Computed values

crystal  space group  theory  remark  result
MgY2GeO6  R-3  PBEsol  doubtful  orientationally averaged effective hole mass (harmonic average) 1.114 m0
tetragonal Bi₂CdMgLi₂  No. 115  SG4  -  atomic volume 25.9 Å³/atom